Simulation summary

r²SCAN+D3(BJ) predicts that a neutral Ti-on-Sc antisite (Ti_Sc) (site 3 of 3) in rhombohedral Ti₃Sc₅N₈ (R3̄m, #166) (32-atom cell) has a density of states within about 0.4 eV of the Fermi energy of 0.274 states/eV per atom.
OFR2 gives a neutral C interstitial (Cᵢ) in rhombohedral Hf₂CN (R3m, #160) (28-atom cell) a density of states within about 0.4 eV of the Fermi energy of 0.286 states/eV per atom.
PET-MAD-S 1.6 (machine-learned potential) gives a neutral Cu-on-Pt antisite (Cu_Pt) (next to 4 Cu and 8 Pt) in tetragonal CuPt₆Zr (P4/mmm, #123) (32-atom cell, from the pure elements) an energy of formation of 0.10 eV.
DFT-PBEsol predicts that an In dopant on a Si site (In_Si) in tetragonal Zr₂Si₂TeSe (P4mm, #99) (1 in 8) (remark: doubtful: it relaxed to a cell whose proportions differ from the given one's by over 8%) has a density of states within about 0.4 eV of the Fermi energy of 0.260 states/eV per atom.
DFT-PBEsol gives a neutral Pt vacancy in Pt3In (P63/mmc) (24-atom cell, In-rich) an energy of formation of 0.53 eV.
TM predicts that a Sn dopant on a Sb site (Sn_Sb) in trigonal Pd₆Y₂Sb₃ (P31m, #157) (1 in 9) has a density of states within about 0.4 eV of the Fermi energy of 0.445 states/eV per atom.
DFT (r2SCAN) gives a Pt dopant on a Pd site (Pt_Pd) in tetragonal InPd₂La₂ (P4/mbm, #127) (1 in 12) a density of states within about 0.4 eV of the Fermi energy of 0.621 states/eV per atom.
hybrid DFT (HSE06) gives a (11-20) film of PtFeO2 (about 8 Å thick (on the ordered crystal's own axes), with Ni for the outermost Fe) (remark: doubtful: the cells may be in different spin or electronic states, so their differences needn't come from the stated change) a density of states within about 0.2 eV of the Fermi energy of 0.101 states/eV per atom and a spin polarisation near the Fermi level of 48.05 %.
DFT (r2SCAN) gives a neutral Se vacancy in a sheet of TaSSe (36-atom cell) (remark: doubtful) a work function Φ of 5.56 eV.
hybrid DFT (HSE06) predicts that the (100) surface of ZrNiGe (P4/nmm) (13.3 Å film) has a computed electronic band gap of 0.00 eV.
DFT (r2SCAN) predicts that Mo substituting for Sc (15-fold site) in Sc5Si3 (P63/mcm) (1 in 20) has a density of states within about 0.4 eV of the Fermi energy of 0.604 states/eV per atom.
DFT (r2SCAN) predicts that orthorhombic Zn₃CaPS₂Cl (Immm, #71) has a ΔEf of -0.88 eV atom⁻¹.
PBEsol+DMFT predicts that tetragonal Al₂Co₃Mg (P4/mmm, #123) has a largest long-lived d-shell local moment in the paramagnetic state of 0.108 μ_B, a maximum short-time (τ = 0) d-shell moment of 1.322 μ_B and a quasiparticle mass enhancement 1/Z of 1.425.
PBEsol+DMFT predicts that Nb4MoGe3 (C2/c) has a largest long-lived d-shell local moment in the paramagnetic state of 0.102 μ_B and a maximum short-time (τ = 0) d-shell moment of 1.754 μ_B.
HISS gives the (101̄0) face of hexagonal GaPt₂Mg (P6₃/mmc, #194) (11.0 Å film) (remark: doubtful: it includes the strain energy of another functional's geometry) a surface energy γ of 1.67 J/m2.
hybrid DFT (HSE06) predicts that a neutral O vacancy (V_O) (site 1 of 4) in monoclinic TiGe₃O₈ (P2/m, #10) (48-atom cell) has a computed maximum gap around the Fermi energy of 1.922 eV and a computed energy gap between occupied and unoccupied states of 1.922 eV.
HSE12 predicts that a B dopant on a N site (B_N) in tetragonal Co₂CaSi₂N (I4/mmm, #139) (1 in 5) has a density of states within about 0.4 eV of the Fermi energy of 0.261 states/eV per atom.
DFT (r2SCAN) gives a Bi dopant on a Sn site (Bi_Sn) (4-fold site) in tetragonal Sn₃GaZn₄Sr₂ (P4̄m2, #115) (1 in 12) a unit cell dimension a of 4.543 angstrom, a c lattice constant of 11.35 angstrom, a mean dopant–neighbour distance over the 4 closest atoms of 2.802 angstrom and a relative variation of the volume per atom of 1.000 %.
DFT-PBEsol predicts that a neutral P-on-Ga antisite (site 7 of 8) in Ga4PAs3 (P3m1) (48-atom cell) (remark: doubtful) has a net spin magnetisation per cell of 0.143 μ_B and a largest atomic spin magnetic moment of 0.021 μ_B.
DFT (r2SCAN) gives orthorhombic Ir₂HfY (Immm, #71) a unit cell dimension a of 4.615 angstrom, a unit-cell parameter b of 4.617 angstrom, a c lattice constant of 6.966 angstrom, a ρ of 14.59 g/cm3, a mean NN distance of 2.891 angstrom and a mean Y–neighbor distance (14 nearest neighbors) of 3.082 angstrom.
vdW-DF2 predicts that monoclinic Mo₃W₂S₄Se₆ (Cm, #8) has a computed minimum direct band gap of 1.426 eV.
DFT-PBEsol predicts that tetragonal NiCo₂W (I4̄m2, #119) has a ΔEf of -0.06 eV atom⁻¹.
DFT (r2SCAN) predicts that a neutral Pt interstitial in SrLaPt2P2 (P63/mmc) (48-atom cell, from the pure elements) has an energy of formation of 1.04 eV.
MVS predicts that the (010) face of monoclinic La₆C₂N (C2/m, #12) (3.6 Å film) has a density of states within about 0.2 eV of the Fermi energy of 1.024 states/eV per atom.